Calculated properties

SnTi2WS8 [C2/m], uniaxial [001] strain of -1%
functional: PBE
a-axis lattice constant: 11.75 Å
lattice constant b: 6.929 Å
length of lattice vector c: 7.373 Å
mass per unit volume: 4.264 g/cc
nearest-neighbor distance averaged over all atoms: 2.436 Å
shortest Ti–X distance (X in the first shell): 2.427 Å

Ti3AlN [Pm-3m]
functional: PBEsol
a-axis lattice constant: 4.091 Å
mass per unit volume: 4.475 g/cc
nearest-neighbor distance averaged over all atoms: 2.215 Å
shortest N–X distance (X in the first shell): 2.046 Å
first-shell N bond distance (max.): 2.046 Å
experimental value: a = 4.112 Å (cubic)

beta1-trinickel silicide
functional: PBEsol
a-axis lattice constant: 3.462 Å
mass per unit volume: 8.173 g/cc
nearest-neighbor distance averaged over all atoms: 2.448 Å
experimental value: a = 3.504 Å (Cu3Au type), density 7.87 g/cm³ (cubic, calculated from X-ray lattice constants)

NbSi3C2Ge2 [Amm2]
functional: PBEsol
a-axis lattice constant: 3.673 Å
lattice constant b: 6.122 Å
length of lattice vector c: 11.09 Å
mass per unit volume: 4.613 g/cc
nearest-neighbor distance averaged over all atoms: 2.035 Å
shortest Ge–X distance (X in the first shell): 2.392 Å